Relaxed structures from a DFT study of these cases:
- Si on Ga's site with added H near the interface of Al2O3 on GaN(0001)
- Si on Ga's site near the interface of Al2O3 on GaN(0001)

They can include metastable forms and reference structures, such as a clean host or a free molecule. Learned potentials proposed many of the starting structures, and made any amorphous part.

A periodic cell (Al52Ga74H5N75O79Si, charge +2), relaxed in r2SCAN:
286
Lattice="11.4785 0 0 -0.4415 11.47 0 -0.3313 -0.3754 23.6772" pbc="T T T"
N 7.86 5.497 0.048
N 0.793 10.09 0.037
N 8.737 2.458 0.111
N 2.52 4.005 0.077
N 10.949 4.787 0.127
N 6.537 0.173 0.231
N 0.334 1.683 0.196
N 4.745 6.265 0.178
N 6.965 8.554 0.157
N 3.9 9.364 0.198
N 1.684 7.059 0.252
N 10.04 7.83 0.293
N 9.155 10.888 0.292
Ga 5.157 1.484 0.661
Ga 2.157 2.195 0.688
Ga 7.351 3.737 0.663
Ga 4.309 4.461 0.734
Ga 2.539 10.628 0.734
Ga 8.298 0.733 0.84
Ga 10.471 3.006 0.756
Ga 1.221 5.24 0.787
Ga 9.573 6.004 0.796
Ga 6.556 6.749 0.759
Ga 3.478 7.572 0.811
Ga 0.339 8.357 0.798
Ga 5.671 9.829 0.812
Ga 10.967 11.333 0.794
Ga 8.685 9.083 0.881
N 5.182 1.437 2.665
N 2.109 2.203 2.672
N 10.503 2.966 2.719
N 7.397 3.73 2.678
N 4.303 4.481 2.708
N 6.532 6.787 2.731
N 0.352 8.33 2.744
N 2.531 10.618 2.724
N 8.289 0.69 2.775
N 1.224 5.268 2.75
N 9.617 6.022 2.768
N 3.426 7.559 2.776
N 8.735 9.083 2.822
N 5.655 9.854 2.76
N 10.962 11.362 2.755
Ga 3.429 0.939 3.328
Ga 0.355 1.693 3.346
Ga 5.641 3.21 3.317
Ga 2.546 3.975 3.342
Ga 7.841 5.497 3.345
Ga 4.77 6.257 3.314
Ga 3.878 9.366 3.342
Ga 6.509 0.187 3.354
Ga 8.725 2.483 3.357
Ga 10.937 4.738 3.371
Ga 1.648 7.05 3.354
Ga 10.076 7.805 3.367
Ga 6.961 8.566 3.388
Ga 0.792 10.09 3.386
Ga 9.177 10.887 3.385
N 6.517 0.179 5.311
N 3.404 0.917 5.301
N 0.352 1.659 5.314
N 8.738 2.469 5.32
N 5.639 3.221 5.29
N 2.525 4.001 5.314
N 10.939 4.735 5.333
N 7.864 5.534 5.309
N 4.758 6.273 5.289
N 6.997 8.583 5.341
N 3.879 9.348 5.313
N 9.188 10.879 5.34
N 1.555 7.136 5.377
N 10.215 7.842 5.385
N 0.756 9.944 5.397
Ga 3.447 7.543 5.804
Ga 5.183 1.44 5.938
Ga 7.409 3.74 5.941
Ga 4.309 4.484 5.907
Ga 6.537 6.799 5.93
Ga 5.656 9.87 5.943
Ga 8.286 0.685 5.952
Ga 2.095 2.201 5.967
Ga 10.506 2.94 5.971
Ga 1.197 5.251 5.982
Ga 9.628 6.011 5.963
Si 0.344 8.309 5.973
Ga 8.766 9.104 5.97
Ga 2.556 10.613 5.965
Ga 10.94 11.365 5.994
H 2.684 8.417 7.546
N 3.312 7.656 7.843
N 0.354 8.301 7.772
N -0.067 -0.104 7.94
N 8.301 0.676 7.905
N 5.168 1.458 7.887
N 2.09 2.2 7.925
N 10.512 2.941 7.93
N 7.405 3.749 7.891
N 4.289 4.54 7.854
N 1.19 5.234 7.945
N 9.6 6.022 7.906
N 6.522 6.836 7.876
N 8.772 9.094 7.911
N 5.666 9.904 7.894
N 2.547 10.611 7.919
Ga 8.731 2.457 8.542
Ga 5.628 3.241 8.499
Ga 2.558 3.969 8.549
Ga 4.816 6.263 8.499
Ga 6.991 8.631 8.523
Ga 6.53 0.238 8.561
Ga 3.417 0.949 8.582
Ga 0.343 1.668 8.634
Ga 10.874 4.725 8.588
Ga 7.834 5.53 8.556
Ga 1.575 6.979 8.614
Ga 10.046 7.787 8.566
Ga 3.964 9.501 8.633
Ga 0.788 10.09 8.605
Ga 9.194 10.889 8.582
N 5.619 3.268 10.417
N 4.754 6.345 10.384
N 6.986 8.678 10.444
N 6.483 0.263 10.502
N 3.391 0.928 10.528
N 8.732 2.461 10.473
N 2.589 3.982 10.496
N 10.862 4.745 10.55
N 7.798 5.548 10.508
N 1.673 7.032 10.545
N 10.077 7.76 10.506
N 3.864 9.391 10.512
N 0.797 10.005 10.55
N 9.214 10.892 10.517
N 0.339 1.635 10.618
Ga 7.383 3.728 11.05
Ga 1.206 5.206 11.022
Ga 4.363 4.563 11.073
Ga 6.501 6.884 11.077
Ga 3.47 7.601 11.094
Ga 8.775 9.116 11.092
Ga 5.656 9.944 11.107
Ga 8.28 0.681 11.184
Ga 5.138 1.534 11.173
Ga 2.115 2.214 11.208
Ga 10.466 2.925 11.156
Ga 2.523 10.625 11.219
Ga 9.524 6.027 11.278
Ga 0.322 8.244 11.276
Ga -0.517 11.272 11.299
H 8.315 0.604 12.714
O 1.102 5.038 12.839
O 6.571 7.407 12.827
O 4.766 1.962 12.935
O 7.309 3.37 12.862
O 4.779 4.801 12.893
O 3.868 7.515 12.879
O 9.076 8.956 12.908
O 5.322 10.022 12.897
O 1.829 2.461 13.031
O 10.39 3.011 13.076
O 9.028 6.138 13.12
O -0.246 10.7 13.076
O 2.54 10.83 13.079
O 0.223 7.848 13.151
Al 5.601 3.322 13.745
Al 8.132 7.679 13.67
Al 0.505 3.597 13.802
Al 5.283 8.405 13.823
Al 8.717 2.911 13.89
Al 4.027 6.074 13.918
Al 0.839 6.385 13.954
Al 4.136 10.925 13.965
Al 10.561 9.201 14.085
Al 1.123 11.132 14.31
Al 2.854 2.399 14.507
O 8.655 1.336 14.742
O -0.286 5.229 14.827
O 2.432 6.203 14.758
O 6.96 8.637 14.848
Al 9.34 5.744 14.914
O 5.544 0.491 15.008
O 4.119 3.618 14.975
O 4.234 9.438 14.978
O 5.08 6.878 15.051
O 9.646 7.634 15.089
O 3.069 0.728 15.18
O 0.421 0.779 15.18
O 6.656 2.989 15.214
O 8.972 4.03 15.178
O 0.698 9.61 15.221
O 9.433 10.257 15.206
O 1.373 3.137 15.347
Al 10.144 0.513 15.375
Al 7.032 1.186 15.594
O 7.526 5.959 15.632
Al 7.953 9.655 15.943
Al 6.499 7.331 16.127
Al 7.456 4.237 16.281
Al 4.514 0.853 16.502
Al 2.424 6.511 16.506
Al 0.629 1.996 16.637
Al -0.154 5.097 16.639
O 7.258 11.111 16.564
Al 4.331 3.978 16.712
Al 4.069 9.177 16.672
O 10.325 1.48 16.832
O 2.595 8.229 16.848
O 0.733 6.56 16.853
Al 0.965 9.076 16.884
O 9.726 5.838 16.953
Al 9.611 7.621 17.025
O 7.962 8.281 17.076
O 6.152 1.461 17.208
O 3.806 2.377 17.257
O 5.911 4.543 17.349
O 5.326 8.066 17.349
O 3.209 5.22 17.41
O 10.75 8.92 17.43
O 0.03 3.589 17.506
O 3.981 10.772 17.466
O 8.495 3.834 17.767
Al 9.535 2.464 18.032
Al 7.138 0.379 18.085
O 1.52 1.407 18.117
O 1.545 9.855 18.467
Al 9.05 5.371 18.697
O 8.487 1.194 18.768
Al 3.274 2.32 18.944
O 9.687 7.228 19
Al 5.066 7.685 19.064
Al 10.266 9.324 19.111
Al 1.53 -0.019 19.199
Al 5.88 4.642 19.177
O 5.902 10.806 19.26
O -0.634 11.038 19.303
Al 0.304 3.484 19.382
O 2.131 3.683 19.367
Al 2.918 5.329 19.375
O 4.639 6.018 19.42
O 1.658 6.649 19.446
O 3.741 8.822 19.432
O 8.678 10.132 19.372
Al 4.09 10.663 19.367
O 10.556 2.213 19.494
O 10.694 4.969 19.454
O 3.389 0.611 19.606
Al 1.936 8.453 19.647
Al 9.86 0.514 19.686
O 4.798 3.276 19.657
O 7.519 5.211 19.702
Al -0.208 6.677 19.82
O 6.49 8.104 19.944
Al 7.107 9.697 19.874
O 0.102 8.515 20.081
O 1.574 -0.278 21.138
O 6.723 2.084 21.346
O 0.525 3.625 21.315
O 3.031 5.15 21.308
O 3.973 10.627 21.335
O 9.326 0.637 21.422
Al 5.23 2.941 21.531
O 5.795 4.77 21.545
O 2.03 8.647 21.474
O 3.405 2.291 21.565
O 8.952 3.861 21.584
Al 7.59 5.131 21.634
O 10.779 6.324 21.565
O 7.235 9.763 21.647
Al 3.16 0.463 21.667
O 8.011 6.918 21.731
O 4.825 7.645 21.758
O 10.022 9.265 21.756
Al 0.468 9.594 21.754
Al 8.34 2.135 21.892
Al 2.228 3.646 21.85
Al 10.598 4.523 21.909
Al 6.625 8.072 21.883
Al 4.471 5.899 21.982
Al 3.656 9.005 22.007
Al 9.618 7.528 22.137
Al 8.761 10.482 22.142
H 6.242 -0.23 22.886
H -0.021 1.281 22.851
H 1.36 6.706 22.907
N 3.088 0.51 23.657
N 5.259 2.862 23.656

A periodic cell (Al52Ga74H5N75O79Si, charge +2), relaxed in r2SCAN:
286
Lattice="11.4785 0 0 -0.4415 11.47 0 -0.3313 -0.3754 23.6772" pbc="T T T"
N 2.527 4.003 0.049
N 7.848 5.493 0.035
N 8.731 2.46 0.105
N 10.943 4.78 0.083
N 6.954 8.551 0.146
N 0.793 10.077 0.087
N 6.532 0.174 0.222
N 0.334 1.695 0.164
N 4.748 6.259 0.159
N 3.908 9.364 0.167
N 1.67 7.073 0.324
N 9.14 10.9 0.268
N 10.048 7.835 0.359
Ga 5.156 1.488 0.655
Ga 2.159 2.197 0.671
Ga 10.466 3.009 0.739
Ga 7.342 3.733 0.659
Ga 4.307 4.463 0.73
Ga 2.57 10.636 0.707
Ga 8.286 0.741 0.835
Ga 1.211 5.209 0.75
Ga 9.563 5.967 0.766
Ga 6.552 6.746 0.759
Ga 3.509 7.579 0.784
Ga 0.332 8.367 0.845
Ga 5.666 9.834 0.805
Ga 10.943 11.361 0.754
Ga 8.653 9.112 0.857
N 5.187 1.444 2.655
N 2.108 2.191 2.657
N 10.493 2.974 2.703
N 7.387 3.721 2.669
N 4.301 4.489 2.704
N 1.218 5.218 2.707
N 9.593 5.971 2.725
N 6.536 6.786 2.727
N 3.473 7.567 2.73
N 2.573 10.635 2.681
N 10.926 11.405 2.705
N 8.281 0.693 2.767
N 8.686 9.115 2.785
N 5.641 9.86 2.751
N 0.346 8.321 3.053
Ga 3.448 0.956 3.334
Ga 0.345 1.723 3.347
Ga 5.636 3.212 3.325
Ga 2.557 3.95 3.35
Ga 1.787 6.923 3.283
Ga 9.895 7.751 3.274
Ga 0.831 10.271 3.296
Ga 6.504 0.19 3.361
Ga 8.718 2.483 3.361
Ga 10.934 4.731 3.377
Ga 7.816 5.474 3.356
Ga 4.783 6.257 3.351
Ga 6.925 8.572 3.4
Ga 3.88 9.362 3.364
Ga 9.162 10.899 3.39
Si 0.34 8.316 4.972
N 6.515 0.178 5.309
N 3.398 0.915 5.295
N 0.349 1.658 5.307
N 8.739 2.468 5.317
N 5.635 3.226 5.287
N 2.52 4.006 5.31
N 10.941 4.742 5.327
N 7.863 5.535 5.308
N 4.729 6.302 5.304
N 1.578 7.119 5.274
N 10.171 7.833 5.275
N 6.994 8.582 5.341
N 3.867 9.354 5.311
N 0.755 9.987 5.279
N 9.188 10.874 5.333
Ga 5.179 1.442 5.948
Ga 4.308 4.5 5.929
Ga 8.282 0.683 5.965
Ga 2.096 2.203 5.978
Ga 10.505 2.943 5.982
Ga 7.407 3.738 5.954
Ga 1.196 5.268 5.997
Ga 9.631 6.015 5.974
Ga 6.523 6.796 5.956
Ga 3.417 7.588 5.958
Ga 8.767 9.102 5.983
Ga 5.648 9.869 5.963
Ga 2.546 10.603 5.981
Ga 10.934 11.359 6.002
H 0.343 8.327 7.137
N -0.068 -0.108 7.94
N 8.298 0.66 7.91
N 5.172 1.445 7.886
N 2.092 2.198 7.928
N 10.52 2.951 7.932
N 7.415 3.736 7.895
N 4.311 4.51 7.864
N 1.216 5.27 7.947
N 9.61 6.028 7.907
N 6.539 6.812 7.89
N 3.411 7.569 7.889
N 8.774 9.078 7.915
N 5.628 9.876 7.9
N 2.517 10.62 7.912
N 0.344 8.31 8.148
Ga 8.737 2.446 8.548
Ga 5.633 3.23 8.506
Ga 2.572 3.974 8.545
Ga 4.769 6.296 8.493
Ga 6.974 8.614 8.523
Ga 3.861 9.361 8.549
Ga 6.511 0.201 8.56
Ga 3.423 0.931 8.585
Ga 0.346 1.669 8.636
Ga 10.902 4.745 8.591
Ga 7.836 5.521 8.564
Ga 1.708 7.024 8.639
Ga 9.195 10.874 8.595
Ga 10.019 7.77 8.652
Ga 0.799 10.125 8.684
N 5.631 3.252 10.426
N 4.783 6.324 10.409
N 6.992 8.668 10.447
N 6.487 0.252 10.498
N 3.398 0.919 10.531
N 8.742 2.449 10.477
N 2.6 3.975 10.497
N 7.817 5.531 10.519
N 3.851 9.376 10.477
N 9.223 10.883 10.532
N 0.342 1.632 10.621
N 10.876 4.743 10.553
N 1.706 7.023 10.592
N 10.059 7.748 10.576
N 0.802 10.026 10.617
Ga 1.225 5.206 11.025
Ga 7.392 3.715 11.054
Ga 4.38 4.557 11.07
Ga 6.515 6.87 11.083
Ga 3.501 7.591 11.106
Ga 8.767 9.115 11.127
Ga 5.634 9.927 11.066
Ga 8.278 0.669 11.186
Ga 5.144 1.521 11.171
Ga 2.123 2.208 11.199
Ga 10.474 2.926 11.154
Ga 2.545 10.613 11.235
Ga 9.532 6.011 11.303
Ga 0.338 8.235 11.286
Ga -0.513 11.277 11.338
H 8.313 0.602 12.717
O 1.096 5.027 12.844
O 6.6 7.395 12.841
O 4.773 1.941 12.943
O 7.32 3.358 12.87
O 4.793 4.782 12.905
O 3.91 7.522 12.894
O 9.081 8.975 12.946
O 5.34 10.016 12.874
O 1.836 2.447 13.027
O 10.398 3.007 13.084
O 9.041 6.13 13.148
O -0.247 10.724 13.126
O 2.56 10.826 13.103
O 0.226 7.851 13.17
Al 5.61 3.306 13.745
Al 8.154 7.676 13.686
Al 0.519 3.585 13.795
Al 5.314 8.407 13.814
Al 8.728 2.909 13.899
Al 4.062 6.073 13.91
Al 0.854 6.384 13.949
Al 4.171 10.92 13.947
Al 10.577 9.211 14.102
Al 1.144 11.119 14.348
Al 2.867 2.386 14.493
O 2.459 6.189 14.737
O 8.668 1.333 14.756
O -0.269 5.244 14.847
Al 9.36 5.737 14.926
O 6.972 8.631 14.863
O 5.553 0.49 15.012
O 4.131 3.592 14.984
O 4.277 9.443 14.975
O 5.091 6.863 15.078
O 9.637 7.629 15.114
O 3.075 0.732 15.206
O 0.451 0.766 15.238
O 6.666 2.987 15.221
O 8.975 4.031 15.191
O 0.71 9.579 15.237
O 9.453 10.267 15.245
O 1.389 3.137 15.337
Al 10.17 0.527 15.392
Al 7.04 1.186 15.594
O 7.551 5.964 15.686
Al 7.963 9.66 15.948
Al 6.507 7.334 16.142
Al 7.455 4.238 16.286
Al 4.513 0.858 16.497
Al 2.485 6.53 16.47
Al 0.652 2.034 16.648
Al -0.095 5.164 16.645
O 7.25 11.106 16.568
Al 4.325 3.968 16.714
Al 4.106 9.194 16.664
O 10.336 1.565 16.817
O 0.769 6.678 16.784
O 2.66 8.229 16.854
Al 0.966 8.95 16.873
O 9.774 5.842 16.997
Al 9.594 7.621 17.029
O 7.961 8.301 17.105
O 6.153 1.467 17.211
O 3.804 2.374 17.276
O 5.902 4.536 17.355
O 3.191 5.215 17.408
O 5.345 8.079 17.366
O 10.743 8.9 17.443
O 0.131 3.672 17.526
O 3.994 10.777 17.476
O 8.489 3.848 17.784
Al 9.488 2.456 18.04
Al 7.12 0.367 18.081
O 1.516 1.433 18.151
O 1.538 9.816 18.46
Al 9.057 5.374 18.717
O 8.482 1.166 18.763
Al 3.276 2.312 18.959
O 9.682 7.216 19.039
Al 5.069 7.68 19.069
Al 10.28 9.329 19.106
Al 1.54 -0.038 19.176
Al 5.879 4.636 19.177
O 5.908 10.786 19.262
O -0.626 11.046 19.287
Al 0.316 3.474 19.374
O 2.151 3.682 19.408
Al 2.908 5.337 19.366
O 4.632 6.012 19.418
O 1.63 6.646 19.435
O 8.7 10.126 19.417
Al 4.095 10.654 19.367
O 10.541 2.224 19.473
O 10.675 4.952 19.546
O 3.744 8.812 19.466
O 3.381 0.59 19.606
Al 9.87 0.517 19.683
O 4.812 3.262 19.663
O 7.514 5.221 19.71
Al 1.93 8.448 19.651
Al -0.222 6.684 19.857
O 6.502 8.082 19.947
Al 7.116 9.677 19.863
O 0.094 8.524 20.106
O 1.572 -0.303 21.148
O 6.719 2.058 21.348
O 0.524 3.585 21.314
O 3.019 5.167 21.306
O 3.979 10.626 21.332
O 9.335 0.645 21.417
O 3.411 2.28 21.55
Al 5.233 2.929 21.524
O 5.794 4.761 21.538
O 2.027 8.624 21.488
O 8.935 3.855 21.576
Al 7.586 5.13 21.631
O 10.805 6.344 21.61
O 7.23 9.756 21.641
Al 3.159 0.455 21.653
O 4.834 7.634 21.749
Al 2.234 3.639 21.813
Al 10.594 4.516 21.844
O 8.033 6.919 21.757
O 10.032 9.262 21.802
Al 0.468 9.575 21.759
Al 8.335 2.132 21.888
Al 6.63 8.064 21.877
Al 4.472 5.891 21.966
Al 3.666 8.996 21.974
Al 8.754 10.484 22.117
Al 9.632 7.532 22.18
H -0.016 1.315 22.819
H 6.235 -0.228 22.877
H 1.298 6.765 22.979
N 3.089 0.515 23.639
N 5.255 2.863 23.648

A periodic cell (Al52Ga74H5N75O79Si, charge +3, net moment 1 μB), relaxed in r2SCAN:
286
Lattice="11.4785 0 0 -0.4415 11.47 0 -0.3313 -0.3754 23.6772" pbc="T T T"
N 0.794 10.087 0.039
N 8.734 2.458 0.119
N 2.522 4 0.068
N 10.947 4.783 0.119
N 7.862 5.495 0.054
N 6.537 0.17 0.234
N 0.333 1.681 0.195
N 4.747 6.262 0.177
N 1.685 7.057 0.248
N 6.967 8.552 0.16
N 3.902 9.361 0.194
N 10.039 7.83 0.296
N 9.154 10.889 0.293
Ga 5.153 1.477 0.667
Ga 2.155 2.192 0.686
Ga 7.351 3.74 0.674
Ga 4.299 4.468 0.731
Ga 2.538 10.625 0.734
Ga 8.296 0.732 0.846
Ga 10.473 3.006 0.757
Ga 1.218 5.239 0.781
Ga 9.575 6.005 0.797
Ga 6.556 6.752 0.763
Ga 3.477 7.573 0.81
Ga 0.339 8.356 0.8
Ga 5.669 9.826 0.813
Ga 10.966 11.33 0.795
Ga 8.685 9.084 0.884
N 5.184 1.431 2.67
N 2.112 2.197 2.67
N 10.507 2.961 2.719
N 7.401 3.726 2.684
N 4.308 4.476 2.702
N 1.229 5.263 2.744
N 6.537 6.783 2.731
N 0.357 8.325 2.744
N 2.534 10.611 2.723
N 8.292 0.686 2.779
N 9.623 6.018 2.768
N 3.43 7.553 2.772
N 8.74 9.079 2.824
N 5.658 9.848 2.76
N 10.966 11.357 2.756
Ga 3.43 0.93 3.332
Ga 5.645 3.203 3.322
Ga 2.548 3.966 3.343
Ga 4.775 6.253 3.317
Ga 3.882 9.359 3.346
Ga 6.513 0.18 3.36
Ga 0.358 1.686 3.351
Ga 8.732 2.478 3.364
Ga 10.944 4.733 3.375
Ga 7.849 5.495 3.351
Ga 1.653 7.043 3.357
Ga 10.083 7.801 3.373
Ga 6.967 8.562 3.393
Ga 0.796 10.084 3.39
Ga 9.183 10.882 3.391
N 6.524 0.172 5.314
N 3.41 0.91 5.301
N 0.358 1.653 5.316
N 8.745 2.463 5.323
N 5.646 3.214 5.291
N 2.531 3.995 5.311
N 10.946 4.728 5.333
N 7.871 5.528 5.31
N 4.764 6.266 5.286
N 7.003 8.576 5.343
N 3.885 9.341 5.313
N 9.194 10.873 5.343
N 1.56 7.13 5.375
N 10.22 7.837 5.387
N 0.761 9.938 5.398
Ga 3.452 7.536 5.811
Ga 5.187 1.434 5.941
Ga 7.415 3.735 5.945
Ga 4.313 4.48 5.91
Ga 6.542 6.793 5.934
Ga 5.661 9.863 5.947
Ga 8.293 0.679 5.957
Ga 2.101 2.196 5.971
Ga 10.513 2.936 5.976
Ga 1.204 5.246 5.985
Ga 9.635 6.006 5.968
Si 0.349 8.303 5.976
Ga 8.772 9.098 5.976
Ga 2.561 10.606 5.969
Ga 10.946 11.359 6
H 2.689 8.412 7.558
N 3.32 7.648 7.841
N 0.361 8.295 7.773
N -0.06 -0.111 7.944
N 8.309 0.669 7.909
N 5.176 1.451 7.888
N 2.097 2.194 7.926
N 10.52 2.935 7.934
N 7.413 3.742 7.893
N 4.296 4.534 7.854
N 1.197 5.227 7.945
N 9.608 6.016 7.907
N 6.529 6.829 7.877
N 8.779 9.088 7.916
N 5.674 9.898 7.896
N 2.553 10.604 7.919
Ga 8.739 2.452 8.543
Ga 5.635 3.235 8.501
Ga 4.823 6.257 8.504
Ga 6.998 8.622 8.527
Ga 6.537 0.23 8.56
Ga 3.422 0.942 8.585
Ga 0.351 1.661 8.639
Ga 2.566 3.963 8.552
Ga 10.882 4.72 8.592
Ga 7.843 5.525 8.56
Ga 1.583 6.971 8.617
Ga 10.054 7.78 8.57
Ga 3.971 9.496 8.636
Ga 0.795 10.083 8.61
Ga 9.201 10.882 8.585
N 5.627 3.262 10.416
N 4.763 6.339 10.387
N 6.995 8.672 10.446
N 6.494 0.257 10.504
N 3.399 0.921 10.528
N 8.742 2.453 10.477
N 2.598 3.976 10.497
N 7.807 5.542 10.51
N 1.682 7.026 10.545
N 10.085 7.753 10.509
N 3.872 9.386 10.512
N 9.225 10.885 10.524
N 0.348 1.629 10.62
N 10.87 4.739 10.551
N 0.804 9.999 10.554
Ga 1.215 5.201 11.025
Ga 7.39 3.725 11.05
Ga 4.37 4.557 11.075
Ga 6.509 6.877 11.083
Ga 3.478 7.596 11.095
Ga 8.783 9.107 11.098
Ga 5.664 9.935 11.109
Ga 8.287 0.676 11.17
Ga 5.144 1.528 11.172
Ga 2.124 2.209 11.21
Ga 10.478 2.922 11.161
Ga 2.531 10.618 11.223
Ga 9.533 6.021 11.284
Ga 0.33 8.238 11.281
Ga -0.504 11.268 11.309
H 8.332 0.581 12.713
O 1.11 5.037 12.841
O 6.58 7.404 12.83
O 4.775 1.954 12.933
O 7.318 3.361 12.858
O 4.793 4.798 12.892
O 3.88 7.514 12.878
O 9.084 8.954 12.911
O 5.331 10.023 12.897
O 1.835 2.457 13.03
O 10.398 3.011 13.078
O 9.036 6.134 13.123
O -0.24 10.702 13.086
O 2.545 10.823 13.08
O 0.23 7.845 13.151
Al 5.608 3.316 13.744
Al 8.141 7.676 13.676
Al 0.514 3.598 13.803
Al 5.292 8.406 13.825
Al 8.725 2.917 13.891
Al 4.041 6.072 13.915
Al 0.85 6.385 13.956
Al 4.141 10.926 13.964
Al 10.569 9.197 14.092
Al 1.133 11.122 14.323
Al 2.859 2.391 14.504
O 8.663 1.325 14.716
O -0.274 5.229 14.83
O 2.447 6.197 14.754
O 6.966 8.638 14.849
Al 9.352 5.742 14.916
O 5.554 0.49 15.005
O 4.127 3.609 14.97
O 4.243 9.44 14.977
O 5.087 6.876 15.055
O 9.647 7.632 15.091
O 3.08 0.719 15.176
O 0.435 0.768 15.203
O 6.671 2.986 15.208
O 8.98 4.029 15.182
O 0.702 9.592 15.222
O 9.441 10.257 15.209
O 1.383 3.132 15.343
Al 10.155 0.514 15.375
Al 7.04 1.184 15.589
O 7.537 5.962 15.638
Al 7.96 9.658 15.942
Al 6.505 7.333 16.13
Al 7.459 4.24 16.276
Al 4.522 0.852 16.497
Al 2.443 6.518 16.497
Al 0.633 2.011 16.64
Al -0.133 5.121 16.641
O 7.269 11.118 16.562
Al 4.325 3.976 16.704
Al 4.081 9.182 16.67
O 10.318 1.518 16.815
O 0.742 6.605 16.823
O 2.617 8.229 16.853
Al 0.964 9.033 16.881
O 9.741 5.839 16.961
Al 9.607 7.622 17.026
O 7.962 8.286 17.081
O 6.156 1.464 17.203
O 3.805 2.375 17.249
O 5.906 4.545 17.335
O 3.2 5.214 17.41
O 5.333 8.069 17.353
O 10.744 8.918 17.433
O 0.071 3.618 17.512
O 3.987 10.775 17.468
O 8.489 3.842 17.769
Al 9.512 2.462 18.035
Al 7.133 0.376 18.081
O 1.525 1.418 18.128
O 1.542 9.843 18.464
Al 9.051 5.374 18.7
O 8.478 1.191 18.776
Al 3.253 2.308 18.924
O 9.681 7.222 19.01
Al 5.067 7.686 19.063
Al 10.268 9.33 19.109
Al 1.531 -0.027 19.194
Al 5.878 4.644 19.155
O 5.903 10.805 19.261
O -0.634 11.045 19.297
Al 0.303 3.483 19.379
O 2.137 3.679 19.39
Al 2.914 5.332 19.37
O 4.638 6.016 19.419
O 1.647 6.647 19.44
O 3.743 8.82 19.444
O 8.682 10.136 19.388
Al 4.092 10.661 19.366
O 10.55 2.216 19.483
O 10.684 4.963 19.479
O 3.388 0.608 19.609
O 4.805 3.27 19.648
Al 1.933 8.451 19.646
Al 9.86 0.516 19.688
O 7.511 5.21 19.702
Al -0.215 6.679 19.829
O 6.49 8.102 19.948
Al 7.107 9.697 19.874
O 0.097 8.518 20.087
O 1.574 -0.282 21.139
O 0.518 3.612 21.318
O 3.028 5.155 21.309
O 3.977 10.628 21.339
O 9.322 0.644 21.427
O 6.703 2.069 21.382
Al 5.212 2.948 21.495
O 2.028 8.641 21.477
O 3.413 2.291 21.572
O 8.939 3.857 21.585
O 5.79 4.762 21.556
Al 7.584 5.131 21.625
O 10.78 6.328 21.575
Al 3.161 0.46 21.66
O 8.008 6.914 21.736
O 7.23 9.764 21.651
Al 2.225 3.644 21.83
O 4.827 7.642 21.762
O 10.021 9.266 21.766
Al 0.466 9.591 21.751
Al 8.338 2.135 21.897
Al 10.592 4.522 21.89
Al 6.625 8.071 21.879
Al 4.47 5.899 21.976
Al 3.656 9.003 21.997
Al 9.615 7.53 22.138
Al 8.758 10.483 22.139
H -0.023 1.279 22.85
H 6.235 -0.227 22.888
H 1.36 6.707 22.904
N 3.088 0.507 23.658
N 5.265 2.855 23.67
